{"compound": "a 6-atom Nb cluster on bare TaC(100)", "system": "lowest form found, unreacted with the surface", "method": "PBEsol", "remark": "the same calculation in r2SCAN+rVV10 missed its lab check; the program warned about an electronic state", "binding energy per atom relative to free atoms (positive = bound) [eV]": 6.84}
{"compound": "Mo_2/Si(100)-p(2×2), clean, asymmetric dimers", "system": "most stable configuration found, no reaction with the surface", "method": "HSE06+D3(BJ)//r²SCAN+rVV10", "remark": "the same calculation in r2SCAN+rVV10 missed its lab check; may include a change of the surface itself; rests on an intact structure that is metastable against reacting with the surface", "binding energy per atom relative to free atoms (positive = bound) [eV]": 4.45}
{"compound": "a 4-atom Nb cluster on Al(111)", "system": "lowest form found, unreacted with the surface", "method": "r²SCAN+rVV10 in VASP", "remark": "this method missed its lab check; rests on an intact structure that is metastable against reacting with the surface", "binding energy per atom relative to free atoms (positive = bound) [eV]": 5.09}
{"compound": "a 6-atom Bi cluster on bare Ge(100), with buckled dimers (p(2×2))", "system": "lowest form found, unreacted with the surface", "method": "r²SCAN+rVV10", "remark": "this method missed its lab check", "binding energy per atom relative to free atoms (positive = bound) [eV]": 2.98, "energy cost of dividing into two surface-bound clusters with 4 and 2 atoms [eV]": 0.15, "energy cost of dividing into two surface-bound clusters with 3 and 3 atoms [eV]": 1.22}
{"compound": "Re_4 adsorbed on TMS-functionalized α-cristobalite SiO₂(101) (2.4 O-TMS and 2.4 OH groups per nm²)", "system": "most stable configuration found, no reaction with the surface", "method": "HSE06+D3(BJ)//r²SCAN+rVV10", "remark": "the same calculation in r2SCAN+rVV10 missed its lab check; may include a change of the surface itself; an atom lies within the surface; rests on an intact structure that is metastable against reacting with the surface", "binding energy per atom relative to free atoms (positive = bound) [eV]": 3.12, "energy cost of dividing into two surface-bound clusters with 2 and 2 atoms [eV]": 5.01}